Calculated properties

wurtzite gallium nitride, Si-Al pair (SiGa–AlGa), q = +1, point group Cs | HSE06 at r²SCAN's lattice (remark: further local modes may be missing) | mean Si–N distance (defect Si to 4 N neighbours): 1.784 Å | mean Al–N distance (defect Al to 4 N neighbours): 1.907 Å